Computed values

Q: What does HSE give for Mn_Ga in monoclinic gallium oxide (uncharged, at the octahedral gallium position, 4 unpaired e⁻)?
A: The Mn-O bond length (2 nearest O atoms) is 1.92 Å, the k_stretch(Mn–O) for the 2 nearest O atoms is 7.3 eV/Å², the separation between manganese and its 3rd closest neighbouring oxygen atom is 1.97 Å, the Mn–O stretching force constant for the 3rd nearest O atom is 5.9 eV/Å², the interatomic distance r(Mn–O) to the 4th closest O atom is 2.02 Å and the k_stretch(Mn–O) for the 4th nearest O is 4.0 eV/Å².